With r2SCAN+rVV10, we obtain for CsSrI$_3$ (cesium strontium iodide) (P6$_3$/mmc) an E$_f$ of -1.80 eV/atom.
Calculations on Fr$_2$Rb$_2$Al$_5$F$_{19}$ (P4mm) with DFT (r2SCAN) yield a volume of 14.4 A^3/atom.
Calculations on ScAuGe (P-62m) with DFT (r2SCAN) yield a ρ$_{calc}$ of 9.55 g/cm3, a signed distance to the hull of all other phases (positive above) of 17 meV/atom, a cohesive energy of 4.55 eV/atom and a total DOS at the Fermi energy of 0.17 per eV per atom.
Calculations on MnTa$_3$S$_6$ (P6$_3$22) (transition: Curie) with PBE force theorem yield a Curie-Weiss temperature Θ$_{CW}$ from force-theorem exchange parameters of 15 K.
Calculations on Mn$_2$CoSb (Cmcm) with DFT (r2SCAN) yield a ρ$_{calc}$ of 7.63 g/cm3, a cohesive energy of 3.49 eV/atom and a total DOS at the Fermi energy of 0.54 per eV per atom.
Calculations on antifluorite lithium polonide with DFT-PBE yield a ρ$_{calc}$ of 4.88 g/cm3 and a cohesive energy of 2.73 eV/atom.
With r2SCAN+rVV10, we obtain for Ac$_2$MnVO$_6$ (R-3) a site magnetic moment (max.) of 3.94 Bohr magnetons, a magnetization of 0.55 T and an energy of the lowest non-ferromagnetic order relative to the ferromagnetic state of 4.2 meV per magnetic atom.
Calculations on RbCaZrF$_7$ (Cmcm) with DFT (r2SCAN) yield a volume of 16.4 A^3/atom.